compound  symmetry  case  functional  remark  result
alpha-quartz silicon(IV) oxide  P3221, No. 154  H(i)–B(Si), charge 0, atom: O with 2 Si at 1.63 Å, 2.3 Å from the defect  r²SCAN  -  ground-state Bader charge of O -1.62 e; change in O Bader charge relative to the perfect crystal 0.00 e
(2×1)-reconstructed Si0.5Ge0.5(100) with each dimer atom capped by a single H  -  O atom (in O3Ru; bonded to Ru, and to Si of the surface) of reacted RuO4 (split into O3Ru (on Ge and Si) and O (on Si)), areal coverage of 0.82 per square nanometer  r2SCAN on r2SCAN+rVV10 geometries  one random arrangement of the alloy; other products may be lower  Bader charge on O in the ground state -1.31 e; Bader charge of O with the core hole (hole charge included) -0.81 e; Bader electrons gained by the adsorbate upon core-hole creation (overestimates the charge transfer) 0.44
tetragonal moly disilicide  I4/mmm, No. 139  substitutional O on the Si site at a stacking fault on the (110) plane, R = 1/4[1-11]  r²SCAN  -  oxygen Bader net charge at the nearest site to the fault plane -1.50 e; nearest-neighbour distance of O at the site closest to the fault plane 1.661 angstrom; Bader charge on O in the bulk-like region far from the fault -1.41 e; nearest-neighbor distance of O far from the fault 1.748 angstrom; relaxation volume Ω_rel in the bulk-like region distant from the fault 0.0 Å³
clean (100)-oriented TiN surface  -  O atom (bonded to H, and to Ti of the surface) of intact adsorbed OH, areal coverage of 0.86 per square nanometer  r2SCAN on r2SCAN+rVV10 geometries  -  Bader charge on O in the ground state -1.24 e; Bader charge of O with the core hole (hole charge included) -0.81 e; Bader electrons gained by the adsorbate upon core-hole creation (overestimates the charge transfer) 0.45
clean Mo(110)  -  O atom (bonded to C, and to Mo of the surface) of intact adsorbed tricarbonyl(1,3-cyclohexadiene)ruthenium, areal coverage of 0.89 per square nanometer  r2SCAN on r2SCAN+rVV10 geometries  -  Bader charge on O in the ground state -1.17 e; Bader charge of O with the core hole (hole charge included) -0.78 e; Bader electrons gained by the adsorbate upon core-hole creation (overestimates the charge transfer) 0.85
TaN(001)/amorphous HfO2/TaN(001) with an excess of 4.8 O atoms nm⁻²  -  O atom (bonded to 3 Hf at 2.00 to 2.13 Å; 2.4 Å from the defect's centre; 4.1 Å into the amorphous HfO2 from the electrode's outer plane) at interstitial O (2.2 Å into the amorphous HfO2 from the electrode's outer plane) in a stack  r²SCAN  one small model of the interface; the stack has a lower, rebuilt form  Bader charge on O in the ground state -1.31 e; on-site electron population difference, core-hole state minus ground state, in bands within ~1 eV of E_F 0.00
clean Ru(0001)  -  O atom (in CO; bonded to C) of reacted RuCpEt(CO)2 (split into C8H10ORu (on Ru) and CO (on Ru)), areal coverage of 0.99 per square nanometer  r2SCAN on r2SCAN+rVV10 geometries  other products may be lower  Bader charge on O in the ground state -1.14 e; Bader charge of O with the core hole (hole charge included) -0.76 e; Bader electrons gained by the adsorbate upon core-hole creation (overestimates the charge transfer) 0.93
wurtzite zinc monoxide  -  Ti(Zn), net charge +2 e  r²SCAN  -  q_Bader(O) averaged over 4 atoms 1.8 Å from the defect center -1.23 e; Q_O (Bader, single atom at r = 3.2 Å from the defect centre) -1.28 e; q_Bader(Zn) averaged over 11 atoms 3.3 Å from the defect center 1.28 e
tetragonal rutile tin(IV) oxide  -  V(Sn)–V(O), net charge -2 e  r²SCAN  -  q_Bader(O) averaged over 3 atoms 3.2 Å from the defect center -1.27 e; q_Bader(O) averaged over 2 atoms 3.7 Å from the defect center -1.27 e; Q_O (Bader, single atom at r = 3.8 Å from the defect centre) -1.29 e; Q_Sn (Bader, single atom at r = 3.9 Å from the defect centre) 2.57 e; Q_O (Bader, single atom at r = 4.0 Å from the defect centre) -1.28 e; Q_Sn (Bader, single atom at r = 4.1 Å from the defect centre) 2.54 e
hydroxylated α-Al2O3(0001) surface with 15.3 bridging OH groups per nm²  -  O atom (in C2H6AlO3; bonded to 2 O) of the adsorbed product of the step O-AlMe2* + O3 → O-AlMe(CH2-OOOH)* (earlier: AlMe3 monomer binds at O-H and loses Me as CH4), areal coverage of 0.73 per square nanometer  r2SCAN on r2SCAN+rVV10 geometries  the product may have lower forms; less sure, as electrons probably drifted into a level that the hole pulls down  Bader charge of O with the core hole (hole charge included) 0.01 e; Bader electrons gained by the adsorbate upon core-hole creation (overestimates the charge transfer) 0.18
clean Ir(111)  -  O atom (bonded to 3 Ir of the surface; accepting an H bond from O) of reacted H2O2 (split into H2O (on Ir) and O (on Ir)), areal coverage of 0.98 per square nanometer  r2SCAN on r2SCAN+rVV10 geometries  other products may be lower  Bader charge on O in the ground state -0.82 e; Bader charge of O with the core hole (hole charge included) -0.65 e; Bader electrons gained by the adsorbate upon core-hole creation (overestimates the charge transfer) 0.83
hafnon (hafnium(IV) silicate)  -  V(O), charge +2, atom: O with 2 Si at 1.65 to 1.76 Å and 1 Hf at 2.29 Å, 4.2 Å from the defect  r²SCAN  -  ground-state Bader charge of O -1.61 e; change in O Bader charge relative to the perfect crystal -0.13 e